* gas-phase dissociation C2F5CH=CH2 → CH2CHCF2 + CF3, parent molecule: 3,3,4,4,4-pentafluoro-1-butene: r²SCAN-D4//ωB97X-D3(BJ) (remark: not checked against measurements) bond dissociation energy D_0 3.10 eV